crystal & space group & case & functional & remark & result \\
\hline
monoclinic zirconia & P2_1/c & defect pair of interstitial F and a Ge-on-Zr substitution, charge 0, spin 1/2, about C1 symmetry, nucleus: O with 3 Zr at 2.04 to 2.11 Å, 4.58 Å from the atom with the most spin & r²SCAN on HSE06 geometries & a lower, rearranged state exists & electric quadrupole interaction constant eQV_zz/h of O-17 -0.68 MHz; integrated spin magnetization in the atom's Voronoi volume 0.023 electrons \\
monoclinic hafnium oxide & P2_1/c & defect pair of a Ca-on-Hf substitution and a C-on-O substitution, charge -1, spin 1/2, on the O site with 3 Hf at a mean 2.08 Å, about C1 symmetry, nucleus: O with 3 Hf at 2.04 to 2.14 Å, 2.72 Å from the atom with the most spin & r²SCAN on HSE06 geometries & the sign means little, as η is near 1 & electric quadrupole interaction constant eQV_zz/h of O-17 -0.59 MHz \\
corundum (alumina) & - & defect pair of a Ca-on-Al substitution and a C-on-Al substitution, charge +1, spin 1/2, about C1 symmetry, nucleus: O with 3 Al at 1.78 to 1.94 Å, 2.2 Å from the atom with the most spin & r²SCAN on HSE06 geometries & a lower, rearranged state exists & electric quadrupole interaction constant eQV_zz/h of O-17 5.74 MHz; integrated spin magnetization in the atom's Voronoi volume 0.253 electrons \\